Computed values

compound; system; method; remark; relative change in theoretical tensile strength from the clean GB [%]
substitutional thorium impurity at the Σ5 (310)[001] symmetric tilt grain boundary in face-centered cubic iridium; one Th atom per 0.23 nm² of boundary, pulled along its normal at 0 K with the lateral lattice held, 44-site bicrystal 3.9 Å across at its narrowest with boundaries 14 Å apart; PBEsol; not checked against measurements; -30.9
Si substituting for Cu at the Σ5 (310)[001] symmetric tilt grain boundary in fcc Cu; one Si atom per 0.20 nm² of boundary, pulled along its normal at 0 K with the lateral lattice held, 40-site bicrystal 3.6 Å across at its narrowest with boundaries 12 Å apart; r2SCAN; not checked against measurements; -14.2